When substitutional germanium on the zinc site (Ge<sub>Zn</sub>) in zinc telluride (ZnTe) (total magnetic moment 1 μB for q = +1 and 0 μB for q = 0) is calculated with DD-r²SCAN (remark: such barriers missed their lab check, and real ones can be far lower), the classical electron capture barrier at charge +1 from the configuration coordinate diagram is 1.50 eV, the Marcus activation energy for electron capture by the defect in charge state +1 is 1.63 eV, the classical hole trapping barrier from configuration-coordinate potential energy curves, defect charge 0 before capture is 0.67 eV and the hole capture barrier from Marcus theory (initial charge state 0) is 0.44 eV.